Calculated properties

formula & space group & case & experiment & theory & remark & surface energy [J/m2] \\
\hline
CoCu & P-6m2 & (11-20) surface, 7.4 Å film & - & GGA-PBE & doubtful: it includes the strain energy of another functional's geometry & 1.95 \\
Mo1 N2 V1 & P$\bar{3}$m1 & (10$\bar{1}$0) slab, 9.7 Å thick & - & GGA-PBE & - & 2.00 \\
Al2 Rh1 Ru1 & P4/mmm & (1 1 0) slab, 10.5 Å thick & - & r²SCAN & - & 2.38 \\
Na1 S2 Y1 & R$\bar{3}$m & (11$\bar{2}$0) slab, 9.8 Å thick & - & GGA-PBE & doubtful: it includes the strain energy of another functional's geometry & 0.84 \\
ScInO3 & R-3 & (0001) surface, 9.5 Å film & - & r2SCAN+rVV10 & - & 1.56 \\
S1 Se1 Te1 Zn3 & P3m1 & (11$\bar{2}$0) slab, 4.1 Å thick & - & GGA-PBEsol & doubtful: it includes the strain energy of another functional's geometry & 0.27 \\
Nb1 Ta1 & Cmmm & (0 1 0) slab, 7.0 Å thick & - & GGA-PBE & doubtful: it includes the strain energy of another functional's geometry & 2.19 \\
CdZnPF & P-6m2 & (11-20) surface, 8.1 Å film & - & DFT-LDA & - & 0.39 \\
hexagonal close-packed La & - & (0001) slab, 8.9 Å thick & - & rev-vdW-DF2 & doubtful: it includes the strain energy of another functional's geometry & 0.88 \\
rock-salt YN & Fm$\bar{3}$m & (1 1 0) slab, 3.4 Å thick & - & DFT-LDA & doubtful: it includes the strain energy of another functional's geometry & 1.93 \\
CoFe & Imma & (001) surface, 4.0 Å film & - & r²SCAN & doubtful: it includes the strain energy of another functional's geometry & 2.50 \\
Al1 Ga1 P2 & P$\bar{4}$m2 & (1 0 0) slab, 9.6 Å thick & - & DFT-LDA & - & 1.05 \\
WC-type VN & P-6m2 & (11-20) surface, 4.1 Å film & - & GGA-PBE & doubtful: it includes the strain energy of another functional's geometry & 3.28 \\
ferroelectric LiTaO$_{3}$ & R3c & (11$\bar{2}$0) slab, 7.8 Å thick & - & SevenNet-l3i5 (machine-learned potential) & - & 1.21 \\
thortveitite-type Mg$_{2}$As$_{2}$O$_{7}$ & - & (1 1 0) slab, 5.2 Å thick & - & PBE+D3(BJ) & doubtful: it includes the strain energy of another functional's geometry & 0.88 \\
Mg1 O3 Zn2 & Cmc2$_{1}$ & (1 1 0) slab, 9.7 Å thick & - & GGA-PBEsol & doubtful: it includes the strain energy of another functional's geometry & 1.15 \\
C2 Hf1 Zr1 & R$\bar{3}$m & (10$\bar{1}$0) slab, 4.7 Å thick & - & GGA-PBEsol & - & 4.21 \\
Mo1 Ta1 Ti1 W1 & Cmm2 & (0 1 0) slab, 6.8 Å thick & - & EAM (force field) & - & 2.01 \\
Ag1 Co1 Sb2 & P$\bar{3}$m1 & (10$\bar{1}$0) slab, 3.5 Å thick & - & DFT-LDA & - & 0.95 \\
Al2 Co1 Ni1 & P2$_{1}$ & (0 0 1) slab, 13.7 Å thick & - & PET-OMat-S (machine-learned potential) & - & 2.46 \\
Au1 Na2 & I4/mcm & (1 0 1) slab, 8.7 Å thick & - & GGA-PBEsol & doubtful: it includes the strain energy of another functional's geometry & 0.41 \\
Cr2 N5 Ti3 & C2/m & (1 0 0) slab, 16.7 Å thick & - & GGA-PBEsol & - & 2.51 \\
Co2 Fe2 Mn1 & C2/m & (0 0 1) slab, 13.3 Å thick & - & MEAM (force field) & - & 2.18 \\
Hf1 Se2 & P2$_{1}$/c & (0 0 1) slab, 13.2 Å thick & - & GGA-PBE & - & 0.55 \\
CuAl2-type FeGe$_{2}$ & - & (1 0 1) slab, 9.4 Å thick & - & GGA-PBE & not the ground state; doubtful: it includes the strain energy of another functional's geometry & 0.96 \\
fluorite-type NiSi$_{2}$ & - & (1 1 0) slab, 17.3 Å thick & - & GGA-PBEsol & doubtful: it includes the strain energy of another functional's geometry & 1.38 \\
La1 Na1 O6 Ti2 & I$\bar{4}$2m & (1 0 0) slab, 8.2 Å thick & - & PBEsol+U & doubtful: it includes the strain energy of another functional's geometry & 1.28 \\
Sr & Im$\bar{3}$m & (1 1 0) slab, 16.5 Å thick & - & PW91 & doubtful: it includes the strain energy of another functional's geometry & 0.36 \\
Ga3As2Sb & I-4m2 & (100) surface, 4.2 Å film & - & GGA-PBE & - & 0.40 \\
brookite TiO$_{2}$ & Pbca & (0 1 0) slab, 13.9 Å thick & TiO2 (brookite, Pbca): mean surface energy 1 J/m² (calorimetry) & GGA-PBE & - & 0.82 \\
Nb1 P1 & P$\bar{6}$m2 & (11$\bar{2}$0) slab, 8.3 Å thick & - & GGA-PBE & - & 2.32 \\
Ge1 Pd2 Si1 & P2$_{1}$ & (1 0 0) slab, 9.9 Å thick & - & RPBE & doubtful: it includes the strain energy of another functional's geometry & 0.37 \\